DFT results

DFT-LDA predicts that trigonal PbCdSe₂ (P3m1, #156) has an enthalpy of formation of -0.4 eV per atom.
PET-OMat-S (machine-learned potential) predicts that hexagonal Co₃Ni (P6₃/mmc, #194) has an enthalpy of formation of 0.0 eV per atom.
DFT-LDA gives rhombohedral Cd₅Zn₂S₆Se (R3m, #160) an enthalpy of formation of -0.7 eV per atom.
GGA-PBEsol predicts that monoclinic Cu₃AsTe₄ (Pm, #6) has an enthalpy of formation of 0.0 eV per atom.